First-principles data

tetragonal CaMgS₂ (space group P4/mmm, No. 123)
functional: PET-MAD-S 1.6 (machine-learned potential)
bulk modulus: 67 GPa